{"compound": "MnCu6Sn", "space_group": "Amm2", "method": "r²SCAN", "magnetic moment per atom [Bohr magnetons per atom]": 0.00}
{"compound": "triclinic Os3Sc12Br16", "space_group": "No. 2", "method": "r2SCAN+rVV10", "magnetic moment per atom [Bohr magnetons per atom]": 0.13}